Task: estimate the HSE06 result for Sn2Sc2Mg2O9 in #165.
Answer: calculated minimum vertical gap between the valence and conduction bands 4.81 eV, density 5.03 g cm⁻³ and ΔE vs. competing phases 50 meV/atom

Task: estimate the HSEsol result for CsGeOF in #33.
Answer: calculated minimum vertical gap between the valence and conduction bands 3.96 eV, calculated energy gap including spin-orbit interaction 3.95 eV, density 4.02 g cm⁻³ and ΔE vs. competing phases 67 meV/atom

Task: estimate the r2SCAN result for BaZn3N3H6F5 in #1.
Answer: calculated minimum vertical gap between the valence and conduction bands 3.89 eV and calculated energy gap including spin-orbit interaction 3.80 eV

Q: What does HSE06 give for Ru2Y5O12 in #12?
A: The calculated minimum vertical gap between the valence and conduction bands is 2.25 eV.